Simulation summary

Compound  Symmetry  Case  Method  Remark  Result
AlZr3C2 MAX phase  -  Sn substitutional on Zr (Sn_Zr) (6-fold site), 1 out of 18  HSE06  -  substitution energy 6.16 eV
CuIr3  C2/m, #12  neutral Cu-site vacancy (V_Cu), supercell of 36 atoms, under iridium-rich conditions  r2SCAN+SOC  doubtful: it includes the strain energy of another functional's geometry  ΔE_f 1.48 eV